Simulation summary

(111)-oriented bixbyite-phase Y$_{2}$O$_{3}$ with HCl adsorbed on its previously bare surface at an areal density of 9.3 nm⁻², 1.94 nm² cell by r²SCAN+rVV10 (remark: a rebuilt layer, which a real surface needn't reach) -> mean QTAIM (Bader) atomic charge of added H bonded to 1 O 0.60 e, d(H-O), mean for added H bonded to 1 O 0.974 angstrom
initially bare Si(100), with buckled dimers (p(2×2)), after adsorbing 6.8 HCl per nm², 1.18 nm² cell by r²SCAN+rVV10 (remark: a rebuilt layer, which a real surface needn't reach) -> mean QTAIM (Bader) atomic charge of added H bonded to 1 Si -0.65 e, d(H-Si), mean for added H bonded to 1 Si 1.484 angstrom
initially bare Cu(110), after adsorbing 2.8 H per nm², 0.72 nm² cell by r²SCAN+rVV10 -> mean QTAIM (Bader) atomic charge of added H bonded to 3 Cu -0.30 e, d(H-Cu), mean for added H bonded to 3 Cu 1.729 angstrom
hydroxylated wurtzite ZnO(0001) (5.6 bridging OH/nm²) following adsorption of 7.4 HF/nm², 1.08 nm² cell by r²SCAN+rVV10 (remark: a rebuilt layer, which a real surface needn't reach; the polar slab has an unscreened field) -> mean QTAIM (Bader) atomic charge of added H bonded to 1 O 0.65 e, d(H-O), mean for added H bonded to 1 O 0.983 angstrom
Br/Ru(0001) with 15.9 Br atoms nm⁻² adsorbed on the originally clean surface, 0.76 nm² cell by r²SCAN+rVV10 (remark: a rebuilt layer, which a real surface needn't reach) -> mean QTAIM (Bader) atomic charge of added Br bonded to 1 Ru -0.30 e, d(Br-Ru), mean for added Br bonded to 1 Ru 2.400 angstrom
F-exchanged α-cristobalite SiO$_{2}$(101) (initially 4.9 single silanols per nm², 3.7 OH per nm² replaced by F), 1.63 nm² cell by r²SCAN+rVV10 -> mean QTAIM (Bader) atomic charge of added F bonded to 1 Si -0.86 e, d(F-Si), mean for added F bonded to 1 Si 1.571 angstrom
HF-covered GaN(10$\bar{1}$0) (9.1 HF/nm², initially bare), 0.99 nm² cell by r²SCAN+rVV10 (remark: a rebuilt layer, which a real surface needn't reach) -> mean QTAIM (Bader) atomic charge of added H bonded to 1 N 0.47 e, d(H-N), mean for added H bonded to 1 N 1.029 angstrom
OH-terminated a-HfO$_{2}$ (6.7 OH/nm² before exposure) after taking up 6.7 HCl/nm², 1.20 nm² cell by r²SCAN+rVV10 (remark: a rebuilt layer, which a real surface needn't reach; one patch of a glass that a learned potential made) -> mean QTAIM (Bader) atomic charge of added Cl bonded to 1 Hf -0.69 e, d(Cl-Hf), mean for added Cl bonded to 1 Hf 2.500 angstrom
Cl/Pt(111) with 1.2 Cl atoms nm⁻² adsorbed on the originally clean surface, 0.80 nm² cell by r²SCAN+rVV10 (remark: r2SCAN+rVV10's magnetism here may be an artefact) -> mean QTAIM charge of added chlorine bonded to 3 neighbouring Pt in an fcc hollow -0.31 e, avg. Cl-Pt bond length (fcc hollow, added Cl bonded to 3 Pt) 2.465 angstrom
initially bare TiN(100), after replacing 8.4 N per nm² by 3 F each, 0.71 nm² cell by r²SCAN+rVV10 (remark: a rebuilt layer, which a real surface needn't reach) -> mean QTAIM (Bader) atomic charge of added F bonded to 3 Ti -0.78 e, d(F-Ti), mean for added F bonded to 3 Ti 2.126 angstrom
OH-terminated β-Ga$_{2}$O$_{3}$(010) (5.8 terminal and 5.8 bridging groups per nm²) with 5.8 HCl adsorbed per nm², 1.37 nm² cell by r²SCAN+rVV10 (remark: a rebuilt layer, which a real surface needn't reach) -> mean QTAIM (Bader) atomic charge of added H bonded to 1 O 0.64 e, d(H-O), mean for added H bonded to 1 O 0.995 angstrom
MoS$_{2}$ monolayer with an O adatom density of 11.5 nm⁻², 1.40 nm² cell by r²SCAN+rVV10 (remark: a rebuilt layer, which a real surface needn't reach) -> mean QTAIM (Bader) atomic charge of added O bonded to 1 S -1.30 e, d(O-S), mean for added O bonded to 1 S 1.432 angstrom